According to r²SCAN, mercuric sulfate (Pmn21) has an elastic constant (C44) of 23.2 GPa, an elastic constant (C55) of 15.2 GPa and an elastic constant (C66) of 15.2 GPa.
According to r²SCAN, BaW2TeO9 (P21) has an elastic constant (C46) of -2.9 GPa.
According to r²SCAN+rVV10 and r²SCAN, I-copper tungsten selenide has an elastic constant (C11) of 97.0 GPa, an elastic constant (C12) of 14.8 GPa, an elastic constant (C13) of 12.4 GPa, an elastic constant (C33) of 29.8 GPa, an elastic constant (C44) of 12.5 GPa and an elastic constant (C66) of 22.9 GPa.
According to r²SCAN, AuSiAs (C2) has an elastic constant (C44) of 69.3 GPa, an elastic constant (C55) of 69.3 GPa, an elastic constant (C66) of 24.8 GPa, an elastic constant (C15) of -28.3 GPa, an elastic constant (C25) of -5.9 GPa and an elastic constant (C35) of -53.6 GPa.
According to r²SCAN, ScZrTaO6 (P42nm) has an elastic constant (C11) of 270 GPa, an elastic constant (C12) of 186 GPa, an elastic constant (C13) of 146 GPa, an elastic constant (C33) of 461 GPa, an elastic constant (C44) of 98.8 GPa and an elastic constant (C66) of 203 GPa.
According to r²SCAN and HSE06, wurtzite-derived manganese germanium nitride has an elastic constant (C11) of 262 GPa, an elastic constant (C12) of 116 GPa, an elastic constant (C13) of 100 GPa, an elastic constant (C22) of 274 GPa, an elastic constant (C23) of 116 GPa and an elastic constant (C33) of 309 GPa.
At the r²SCAN+rVV10 and r²SCAN level, SrGe3Se4 (Pm) shows an elastic constant (C11) of 55.0 GPa, an elastic constant (C12) of 36.3 GPa, an elastic constant (C13) of 20.4 GPa, an elastic constant (C22) of 81.7 GPa, an elastic constant (C23) of 16.6 GPa and an elastic constant (C33) of 66.2 GPa.
According to r²SCAN+rVV10 and r²SCAN, BaCaMgBi2 (Cmc21) has an elastic constant (C11) of 76.1 GPa, an elastic constant (C12) of 31.2 GPa, an elastic constant (C13) of 18.8 GPa, an elastic constant (C22) of 63.3 GPa, an elastic constant (C23) of 12.5 GPa and an elastic constant (C33) of 54.3 GPa.
At the r²SCAN+rVV10 and r²SCAN level, Cu2CrSe4 (P-42m) shows an elastic constant (C11) of 91.8 GPa, an elastic constant (C12) of 17.7 GPa, an elastic constant (C13) of 10.6 GPa, an elastic constant (C33) of 34.8 GPa, an elastic constant (C44) of 8.0 GPa and an elastic constant (C66) of 17.4 GPa.
At the r²SCAN level, Mg2ZnS3 (Cc) shows an elastic constant (C46) of -10.5 GPa.
At the r²SCAN level, scandium metaphosphate (Cc) shows an elastic constant (C44) of 39.6 GPa, an elastic constant (C55) of 38.1 GPa, an elastic constant (C66) of 52.2 GPa, an elastic constant (C15) of -16.6 GPa, an elastic constant (C25) of -4.3 GPa and an elastic constant (C35) of -3.5 GPa.
According to r²SCAN+U and HSE06, FeGa2(PO4)3 (C2) has an elastic constant (C11) of 56.1 GPa, an elastic constant (C12) of 18.3 GPa, an elastic constant (C13) of 23.6 GPa, an elastic constant (C22) of 59.9 GPa, an elastic constant (C23) of 18.8 GPa and an elastic constant (C33) of 91.8 GPa.